Simulation summary

Within sX-LDA, CsRbO2 (space group C2/c) (keeping the CsKO2 lattice) is found to have a calculated minimum direct energy gap of 3.391 eV. AlGaNb2O8 (space group Cm) was studied in HSE12s, where its calculated minimum direct energy gap equals 5.603 eV.